At the r2SCAN molecular dynamics level, one impact of a neutral 25 eV Ar atom on α-cristobalite SiO₂(101) with 2.4 trimethylsilyl ether groups/nm² and 2.4 OH/nm² (normal incidence, aimed 0.1 Å from the highest Si atom, on a line passing 0.87 Å from H 2.2 Å above the top and 1.28 Å from C 1.2 Å above the top, slab at 0 K, depth measured below the host's highest atom, negative above it) (remark: one trajectory, not a mean) shows a nearest-neighbor distance dNN of the projectile at 1.2 fs of 2.98 Å, a nearest-neighbor distance dNN of the projectile at 7.1 fs of 2.37 Å, a nearest-neighbor distance dNN of the projectile at 13 fs of 1.83 Å, a nearest-neighbor distance dNN of the projectile at 19 fs of 1.52 Å, a nearest-neighbor distance dNN of the projectile at 26 fs of 2.08 Å and a nearest-neighbor distance dNN of the projectile at 33.1 fs of 1.93 Å. According to r2SCAN molecular dynamics, one impact of a neutral 50 eV Ar atom on bare Cu(111) (incident at 30° from the normal, on a line that passes 0.53 Å from Cu at the top and 1.92 Å from Cu at the top, slab at 0 K, depths below the host's highest atom, negative above it) (remark: one trajectory, not a mean) has a nearest-neighbor distance dNN of the projectile at 25.3 fs of 1.27 Å, a nearest-neighbor distance dNN of the projectile at 30.3 fs of 1.72 Å, a nearest-neighbor distance dNN of the projectile at 52.9 fs of 2.01 Å, a nearest-neighbor distance dNN of the projectile at 74.1 fs of 2.96 Å, a nearest-neighbor distance dNN of the projectile at 84.5 fs of 3.50 Å and a nearest-neighbor distance dNN of the projectile at 105.2 fs of 4.39 Å. According to r2SCAN molecular dynamics, one impact of a neutral 25 eV Kr atom on H-passivated 2×1 Si(100) surface with each dimer atom capped by a single H (incident along the surface normal, aim point 0.1 Å from the topmost Si, trajectory 0.58 Å from H (1.4 Å above the top) and 0.10 Å from a top Si, T = 0 K, depth measured down from the topmost host atom (negative above)) (remark: one trajectory, not a mean) has a nearest-neighbor distance dNN of the projectile at 48.9 fs of 1.86 Å, a nearest-neighbor distance dNN of the projectile at 66.6 fs of 2.61 Å, a nearest-neighbor distance dNN of the projectile at 148 fs of 2.91 Å, a nearest-neighbor distance dNN of the projectile at 268.8 fs of 2.49 Å, a nearest-neighbor distance dNN of the projectile at 322.9 fs of 2.38 Å and a nearest-neighbor distance dNN of the projectile at 395.4 fs of 3.43 Å. At the r2SCAN molecular dynamics level, one impact of a neutral 25 eV H atom on rearranged amorphous Si₃N₄ with NH₂ and NH groups (target at 0 K, bombarded at normal incidence, line of incidence 1.12 Å from N (4.2 Å below the surface) and 0.41 Å from Si (5.2 Å below), depth zero at the highest host atom, negative on the vacuum side) (remark: one trajectory, not a mean; a learned potential made the glass) shows a nearest-neighbor distance dNN of the projectile at 0.1 fs of 2.87 Å, a nearest-neighbor distance dNN of the projectile at 1 fs of 2.49 Å, a nearest-neighbor distance dNN of the projectile at 2 fs of 2.22 Å, a nearest-neighbor distance dNN of the projectile at 2.9 fs of 2.12 Å, a nearest-neighbor distance dNN of the projectile at 3.8 fs of 2.20 Å and a nearest-neighbor distance dNN of the projectile at 4.7 fs of 2.24 Å. At the r2SCAN molecular dynamics level, one impact of a neutral 15 eV Ar atom on clean TiN(100) surface (at normal incidence, trajectory 1.08 Å from the outermost N and 1.12 Å from Ti lying 0.2 Å below the top, 0 K substrate, depths referenced to the uppermost host atom, positive downward, negative above it) (remark: one trajectory, not a mean) shows a nearest-neighbor distance dNN of the projectile at 1.3 fs of 4.09 Å, a nearest-neighbor distance dNN of the projectile at 8.9 fs of 3.46 Å, a nearest-neighbor distance dNN of the projectile at 16.6 fs of 2.86 Å, a nearest-neighbor distance dNN of the projectile at 24.4 fs of 2.30 Å, a nearest-neighbor distance dNN of the projectile at 33.3 fs of 1.92 Å and a nearest-neighbor distance dNN of the projectile at 38 fs of 1.81 Å. At the r2SCAN molecular dynamics level, one impact of a neutral 5 eV Cl atom on monolayer WS₂ (at normal incidence, trajectory 0.49 Å from the outermost S and 1.42 Å from W lying 1.6 Å below the top, 0 K substrate, depths referenced to the uppermost host atom, positive downward, negative above it) (remark: one trajectory, not a mean) shows a nearest-neighbor distance dNN of the projectile at 95.9 fs of 2.13 Å, a nearest-neighbor distance dNN of the projectile at 115 fs of 2.62 Å and a nearest-neighbor distance dNN of the projectile at 135.1 fs of 3.46 Å. According to r2SCAN molecular dynamics, one impact of a neutral 75 eV Ar atom on pristine W(110) (normal impact on a slab at 0 K, aimed 0.1 Å off center in the widest gap between top atoms, with top W atoms 1.57 and 1.73 Å off the incident axis, signed depth from the topmost host atom, negative outward) (remark: one trajectory, not a mean) has a nearest-neighbor distance dNN of the projectile at 0.7 fs of 4.27 Å, a nearest-neighbor distance dNN of the projectile at 4.1 fs of 3.67 Å, a nearest-neighbor distance dNN of the projectile at 7.5 fs of 3.10 Å, a nearest-neighbor distance dNN of the projectile at 11 fs of 2.56 Å, a nearest-neighbor distance dNN of the projectile at 14.4 fs of 2.08 Å and a nearest-neighbor distance dNN of the projectile at 18.1 fs of 1.75 Å. According to r2SCAN molecular dynamics, one impact of a neutral 50 eV Ar atom on bare m-HfO₂(-111) surface (θ = 55°, impact parameters 1.49 Å to O at 0.6 Å below the top and 0.70 Å to Hf at 0.9 Å below the top, T = 0 K, depth z positive into the slab from the highest host atom, z < 0 above it) (remark: one trajectory, not a mean) has a nearest-neighbor distance dNN of the projectile at 0.8 fs of 3.87 Å, a nearest-neighbor distance dNN of the projectile at 5 fs of 3.50 Å, a nearest-neighbor distance dNN of the projectile at 9.2 fs of 3.22 Å, a nearest-neighbor distance dNN of the projectile at 13.4 fs of 3.05 Å, a nearest-neighbor distance dNN of the projectile at 17.6 fs of 3.02 Å and a nearest-neighbor distance dNN of the projectile at 21.7 fs of 2.87 Å. According to r2SCAN molecular dynamics, one impact of a neutral 25 eV Kr atom on Si0.5Ge0.5(100)-(2×1), with one Cl on each dimer atom (incident along the normal, aimed at a point 0.1 Å from the highest Si atom, on a line that passes 0.64 Å from Cl 1.9 Å above the top and 0.10 Å from Si at the top, slab at 0 K, depths below the host's highest atom, negative above it) (remark: one trajectory, not a mean) has a nearest-neighbor distance dNN of the projectile at 57.8 fs of 2.94 Å, a nearest-neighbor distance dNN of the projectile at 76.2 fs of 2.71 Å, a nearest-neighbor distance dNN of the projectile at 132.5 fs of 2.57 Å, a nearest-neighbor distance dNN of the projectile at 216.5 fs of 3.17 Å, a nearest-neighbor distance dNN of the projectile at 258.5 fs of 3.23 Å and a nearest-neighbor distance dNN of the projectile at 336.5 fs of 4.13 Å. At the r2SCAN molecular dynamics level, one impact of a neutral 35 eV Ar atom on pristine Mo(110) (normal impact on a slab at 0 K, aimed 0.1 Å off center in the widest gap between top atoms, with top Mo atoms 1.56 and 1.72 Å off the incident axis, signed depth from the topmost host atom, negative outward) (remark: one trajectory, not a mean) shows a nearest-neighbor distance dNN of the projectile at 34.9 fs of 1.74 Å, a nearest-neighbor distance dNN of the projectile at 47.7 fs of 1.69 Å, a nearest-neighbor distance dNN of the projectile at 71 fs of 2.46 Å, a nearest-neighbor distance dNN of the projectile at 103.4 fs of 2.85 Å, a nearest-neighbor distance dNN of the projectile at 132.3 fs of 3.55 Å and a nearest-neighbor distance dNN of the projectile at 160.6 fs of 4.57 Å. According to r2SCAN molecular dynamics, one impact of a neutral 50 eV Ar atom on unsupported monolayer graphene (normal incidence, impact parameters 1.10 and 1.11 Å to two top-layer C atoms, slab at 0 K, depth measured from the topmost host atom, positive inward) (remark: one trajectory, not a mean) has a nearest-neighbor distance dNN of the projectile at 0.8 fs of 3.40 Å, a nearest-neighbor distance dNN of the projectile at 5 fs of 2.80 Å, a nearest-neighbor distance dNN of the projectile at 9.2 fs of 2.23 Å, a nearest-neighbor distance dNN of the projectile at 13.5 fs of 1.79 Å, a nearest-neighbor distance dNN of the projectile at 16.3 fs of 1.63 Å and a nearest-neighbor distance dNN of the projectile at 19.4 fs of 1.59 Å. At the r2SCAN molecular dynamics level, one impact of a neutral 15 eV Ar atom on GaN(0001), with three Cl for every four top Ga atoms (incident along the normal, aimed at a point 0.1 Å from the middle of the widest gap between the top atoms, on a line that passes 0.89 Å from Ga 0.1 Å below the top and 0.96 Å from N 0.7 Å below the top, slab at 0 K, depths below the host's highest atom, negative above it) (remark: one trajectory, not a mean) shows a nearest-neighbor distance dNN of the projectile at 1.3 fs of 3.69 Å, a nearest-neighbor distance dNN of the projectile at 8.9 fs of 3.19 Å, a nearest-neighbor distance dNN of the projectile at 16.6 fs of 2.75 Å, a nearest-neighbor distance dNN of the projectile at 24.7 fs of 2.44 Å, a nearest-neighbor distance dNN of the projectile at 33.5 fs of 2.35 Å and a nearest-neighbor distance dNN of the projectile at 43.6 fs of 2.00 Å.